DFT results

Within r2SCAN+rVV10, the reaction O-H* + WCl6 → O-WCl5* + HCl (first ligand exchange) on α-cristobalite SiO2(101) slab with 4.9 single Si–OH groups per square nanometer of surface (lateral cell size 1.63 nm²) is found to have a length of the new W-O bond in the product of 1.85 Å.